Calculated properties

solid Pb(C14H23)2 (C14H23 has SMILES CC(C)c1cc(C(C)C)c(C(C)C)[cH-]1), molecular crystal, space group P-1, Z = 1 in the primitive cell; rev-vdW-DF2 (remark: this method missed its lab check on differences between like compounds); change in zero-point vibrational energy (ZPVE) upon sublimation -4.2 kJ/mol
sublimation 1/2 Ba2(C9H19N4)4(s) → BaC18H38N8(g) (C9H19N4 has SMILES CC(=CC(C)=NN(C)C)[N-]N(C)C), molecular crystal, space group P-1, Z = 1 in the primitive cell; rev-vdW-DF2 (remark: this method missed its lab check on differences between like compounds); change in zero-point vibrational energy (ZPVE) upon sublimation -9.7 kJ/mol